Calculated properties

Calculations on a C_Ge center in orthorhombic Si2GeSn in Ama2 (1 in 8) with DFT (r2SCAN) yield a cell length a of 3.959 Å, a b-axis length of 11.43 Å, a c-axis lattice parameter of 8.197 Å, a mean dopant-site bond length (CN = 4) of 2.077 Å and a volume change per atom of -4.208 %.
Calculations on a neutral In_Sr center in hexagonal SrLaIn in P63/mmc (36-atom cell) with hybrid DFT (HSE06) yield a computed E_LUMO − E_HOMO of 0.000 eV.
Calculations on trigonal ScAl2Si2 in P-3m1 with DFT (PBEsol) yield a density of states within about 0.2 eV of the Fermi energy of 0.364 states/eV per atom.
Calculations on the (110) surface of Fe2CoPtNi2 in P4mm (7.3 Å film) with DFT (PBEsol) yield a computed bandgap of 0.00 eV.
With r²SCAN+D3(BJ)-ATM, we obtain for a neutral Al_i center in orthorhombic LiAlSi2O6 in C222 (40-atom cell, from the pure elements) an energy of formation of 4.07 eV.
With DD-r²SCANH, we obtain for an Ag_Cu center in tetragonal Na5CuO2S in P4/mmm (1 in 4) a computed largest gap near EF of 4.388 eV and a computed E_LUMO − E_HOMO of 4.388 eV.
Calculations on a neutral Pt vacancy (14-fold site) in Sc4Pt3Ag in R-3m (32-atom cell) with DFT (r2SCAN) yield an avg. 1NN radial relaxation around the defect (+ outward, − inward) of -0.010 Å and a displacement d_max of the most displaced host atom of 0.048 Å.
With DFT (PBEsol), we obtain for CaAlGaB2O7 in R3c a volume of 13.4 Å³/atom.
With LAK, we obtain for a N_O center (site 3 of 3) in β-Li3PO4 (1 in 16) (remark: doubtful: it includes the strain energy of another functional's geometry) a substitutional energy of 5.49 eV.
In experiments on bulk LaZnPO (P4/nmm), the band gap is 1.5 eV (approximate). With hybrid DFT (HSE06), we obtain for the (100) surface of LaZnPO in P4/nmm (10.0 Å film) a computed bandgap of 1.68 eV.
With PET-OMAD-S (machine-learned potential), we obtain for monoclinic In3NPSb in Cm a bulk modulus B of 61 GPa.
Calculations on a neutral V_N center (next to 3 Ga and 1 In) in monoclinic In2Ga3Al2N7 in Cm (42-atom cell, from the pure elements) with DFT (r2SCAN) yield an energy of formation of 3.34 eV.